r²SCAN+rVV10 predicts that a surface Mo atom (bonded to 10 Mo, and to 2 C and Ru of the adsorbate; 0.1 Å above the adsorbate-free surface's top heavy atom) beside intact adsorbed (benzene)(1,3-cyclohexadiene)ruthenium on bare Mo(110) (coverage 0.89 per nm²) (remark: partly dissociated, with a bond stretched by over 18%) has a smallest bond length d(Mo–Mo) of 2.73 Å, a maximum bond distance r_max(Mo–Mo) of 3.19 Å, a min. Mo-C bond length (C in adsorbate) of 2.36 Å, a Mo-C bond length to adsorbate (max) of 2.50 Å and a d(Mo–Ru_ads) of 3.03 Å.